First-principles data

r2SCAN+rVV10 gives a neutral Y-on-Mn antisite in BaYMnS4 (space group P21/m) (28-atom cell, from the pure elements) (remark: doubtful: it includes the strain energy of another functional's geometry) a defect formation energy of -2.10 eV.